According to PBE, a film with its surfaces parallel to the (010) planes of AlIn2ScN4 (film thickness ~8 Å, plane indexed on the ordered lattice) has an E_vac − E_VBM of 4.86 eV. According to PW91, Zn2Cd2Te3Se in R3m (remark: doubtful: it includes the strain energy of another functional's geometry) has a mixing energy relative to CdZnTe2 and CdZnSe2 in the R3m structure of 32.37 meV atom⁻¹. According to LDA, the Co5Fe2 (100) surface in C2/m (11.8 Å thin film) (remark: doubtful: it includes the strain energy of another functional's geometry) has a γ_surf of 3.69 J/m². At the WC level, Ta substituting for Mo in alpha-MoSi2 in I4/mmm (20% Ta) shows a density of states within about 0.4 eV of the Fermi energy of 0.230 states/eV per atom.